Calculated properties

Sr6Ca2N4Se (R3m) | r²SCAN+D3(BJ)-ATM | energy of mixing from Ca8N4Se and Sr8N4Se in the F-43m structure: -1.563 meV/atom